Computed values

crystal; space group; system; method; remark; result
chlorine diffusion along the (10-12)[1-210] symmetric tilt grain boundary in hexagonal close-packed ruthenium; -; -; RPBE; the same calculation in r2SCAN missed its lab check; "migration energy of the substitutional chlorine–ruthenium vacancy complex along [1-210] 2.01 eV; migration energy of the substitutional chlorine–ruthenium vacancy complex along [10-1-1] 2.66 eV; Cl interstitial/interstitialcy migration energy, [1-210] direction 0.92 eV; Cl interstitial/interstitialcy migration energy, [10-1-1] direction 3.43 eV"
Si-Ge bond breaking by HF(aq) plus H₃O⁺(aq) in SiGe modeled as a SiH₂(OH)-GeH₃ cluster; -; microsolvated by 3 additional H2O, c(preassociated etchant) = 1 mol/L, competing associative path, not the lowest path found; PBE0-D3(BJ)/SMD//B3LYP-D4; "this method missed its lab check; ωB97M-V's barriers for Ge and SiGe are far above those from measured etch rates"; Gibbs free energy of activation ΔG‡ at 25 °C for the greatest climb from the reactants or any previously reached minimum 103.8 kJ/mol
bare monoclinic HfO₂(-111); -; reaction HfCp(NMe2)3 → Hf(C5H5)(NMe2)2* + NMe2* (dissociative adsorption), 1.31 nm² simulation cell; HSE06-D3(BJ)//r2SCAN+rVV10; "r2SCAN+rVV10 missed its lab check on barriers; a higher saddle may lie on the way; the saddle covers only a later part of the step; the saddle covers only part of the step; the saddle may be that of another motion"; reverse activation energy 0.84 eV
Ga atom inserted into amorphous Y₂O₃; -; q = +3, E_F = E_g/2 above the VBM, average of the lowest-energy sites of all cells; PBEsol on r2SCAN geometries; "not checked against measurements; a learned potential made the glass"; "heat of solution relative to bulk Ga -1.12 eV; formation energy with μ_Ga set to the energy of an isolated Ga atom -4.18 eV"
β-Ga2O3; C2/m; Mn on Ga's site, octahedral Ga site, neutral, 4 unpaired electrons, averaged over directions; PBEsol (partly with r2SCAN force constants) + T-matrix and Boltzmann transport; "the same calculation in r2SCAN missed its lab check; leaves out scattering by the defect's spin or reorientation"; "lattice contribution to the thermal conductivity at 300 K with 1 × 10¹⁷ defects per cm³ 17.0 W m⁻¹ K⁻¹; 300 K lattice thermal conductivity at a defect density of 1E18 cm-3 17.0 W m⁻¹ K⁻¹; κ_lat(300 K) at a defect concentration of 1×10¹⁹ cm⁻³ 16.9 W m⁻¹ K⁻¹; lattice thermal conductivity (LTC) with 1 × 10^20 defects/cm^3 at T = 300 K 16.2 W m⁻¹ K⁻¹; 300 K lattice thermal conductivity at a defect density of 1E21 cm-3 12.1 W m⁻¹ K⁻¹"
Cu; Fm-3m, No. 225; ordered substitutional alloy with Bi occupying 1/16 of the Cu sites, neutral Cu₁₅Bi cell of space group Im-3m, uniaxial tension along [110], other stress components relaxed; DFT (r2SCAN); -; "transverse strain ε_[001] under an applied tensile strain of 1% -0.9 %; transverse strain ε_[001] under an applied tensile strain of 2.5% -2.2 %; transverse strain ε_[001] under an applied tensile strain of 5% -4.7 %; transverse strain ε_[001] under an applied tensile strain of 6.2% -5.9 %; transverse strain ε_[001] under an applied tensile strain of 6.9% -6.6 %; transverse strain ε_[001] under an applied tensile strain of 7.5% -7.3 %"
bixbyite In2O3; Ia-3; Ag on In's site, on the In site with 6 O neighbours at a mean 2.18 Å, net spin 1 μB at charge +1 and 0 μB at charge 0, in a metastable form at charge 0; hybrid DFT (HSE06); "a lower electronic state was found; the host also self-traps holes; such energies were too low in their lab check"; "E_em for hole capture at q = 0 (vertical, if radiative) 0.27 eV; vertical valence-band-to-defect transition energy, initial charge +1 1.99 eV"
In-Zn-O in the amorphous phase (In:Zn at. ratio 5:1); -; "O atom (bonded to 3 In; to 4 In without the defect; 1.81 Å from the defect) at an O vacancy (charge +2; the missing O was bonded to 3 In; nearest metals In at 1.9 Å, In at 2.0 Å, In at 2.2 Å, In at 3.7 Å and In at 3.9 Å)"; HSE06 on r2SCAN geometries; "such values missed their lab check; a learned potential made the glass"; ¹⁷O NMR quadrupolar coupling parameter C_Q 5.64 MHz
diamond-cubic Ge; Fd-3m; As on Ge's site next to a vacancy of Ge, net spin 1 μB at charge -2 and 0 μB at charge -3; hybrid DFT (HSE06); "less sure for a partly filled level; such values missed their lab check"; "emission bandwidth at 0 K for electron capture by a center of charge -2 0.07 eV; photoluminescence linewidth at 0 K for recombination of a valence-band hole with the defect in charge state -3 0.05 eV"
Al₂La; Fd-3m, No. 227; Al randomly substituted for La, c = 5.9/100 per lattice site, or 18% relative to La sites only, static ions, directional average; r2SCAN + Kubo-Greenwood on PBEsol geometries; -; "residual resistivity ρ_0 93.8 μΩ-cm; ratio of residual resistivity ρ_0 to defect content 16 μΩ cm per % of sites"
cod adsorbed on Al/Cu-terminated η2-CuAl(001) (axes b < c < a); -; cod: 1,5-cyclooctadiene; rev-vdW-DF2; -; "adsorption-induced change in zero-point energy -0.03 eV; net charge of the adsorbed species by Bader analysis -1.31 e; work function change upon adsorption at one adsorbate per 1.23 nm² 0.15 eV; highest harmonic vibrational frequency of the adsorbate 3040 cm⁻¹"
diamond cubic Si; Fd-3m, No. 227; Pt-In pair (Pt_Si–In_Si), charge 0, spin 1/2, about Cs symmetry, nucleus: Pt with 3 Si at 2.32 to 2.34 Å and 1 In at 2.63 Å, part of the defect, 2.34 Å from the atom with the most spin; DD-PBE0 on HSE06 geometries; -; spin-up minus spin-down electron count in the atom's Voronoi cell 0.174 electrons
amorphous SiO₂ with a surface OH density of 4.1 nm⁻²; -; "reaction (O)2Zr(C5H5)(NMe2)* + H2O → (O)2Zr(C5H5)(OH)* + HNMe2 (co-reactant's ligand exchange; following O-H* + ZrCp(NMe2)3 → O-Zr(C5H5)(NMe2)2* + HNMe2 and then O-H* + O-Zr(C5H5)(NMe2)2* → (O)2Zr(C5H5)(NMe2)* + HNMe2; the grafted Zr is bonded to two O of the surface), computational cell spanning 1.45 nm^2"; transition-state theory on HSE06-D3(BJ)//r2SCAN+rVV10 with a ωB97M-V cluster correction; "r2SCAN+rVV10 missed its lab check on barriers; a higher saddle may lie on the way; one patch of a glass that a learned potential made; the reference surface relaxed to a lower form"; "base-10 logarithm of the forward reaction rate constant (s⁻¹) from the adsorbed complex at 300 °C 6.1; base-10 logarithm of the forward reaction rate constant (s⁻¹) from the adsorbed complex at 400 °C 6.8"
the aqueous cleavage of the Si-O bond of Si(OSiH3)(OH)2-OSiH3 (a cluster model of SiO2) by acid hydrolysis with H3O⁺; -; no further explicit waters, etchant at 1 mol/L, associative path; LC-ωPBE-D3(BJ)/SMD//B3LYP-D4; "this method missed its lab check; the change with temperature is unreliable; with so few waters the barrier may be far off"; "log₁₀(k_TST/s⁻¹) per bond (80 °C, [etchant] = 1 M) 0.4; log₁₀(k_TST/s⁻¹) per bond (160 °C, [etchant] = 1 M) 1.7"
Si₂N₂O; -; struck Si lattice atom, sinoite-type, c < b < a setting, N_3O_1 site, 200-atom supercell, 0 K, PKA direction ~3° from [010], 31° from a nearest-neighbour bond direction, impact parameter 0.9 Å to the N atom 1.5 Å ahead; r2SCAN molecular dynamics; this method missed its lab check in oxides; "TDE for any surviving defect 49.1 eV; displacement threshold energy E_d for creating a Frenkel pair of any atom 49.1 eV"
bare a-Al₂O₃; -; one impact of a neutral 35 eV Ar atom, incident along the normal, aimed at a point 0.1 Å from the highest Al atom, on a line that passes 0.10 Å from Al 0.5 Å below the top and 1.69 Å from O at the top, slab at 0 K, at the moment of the greatest force on the projectile; r2SCAN molecular dynamics; "one trajectory, not a mean; a learned potential made the glass"; "force felt by the impacting particle 67.9 eV/Å; distance from the impinging particle to its closest aluminum neighbor 1.40 Å; vertical distance of the projectile below the host's top atom (negative above it) -0.76 Å; projectile KE 10.44 eV"